DFT results

C (Fd-3m), Na on C's site, charge 0, spin 3/2, about Td symmetry, nucleus: Na with 12 C at 1.90 to 2.57 Å, part of the defect, 1.9 Å from the atom with the most spin by r2SCAN on HSE06 geometries => C_Q(²³Na) 0.00 MHz, Voronoi atomic spin population ρ 0.154 electrons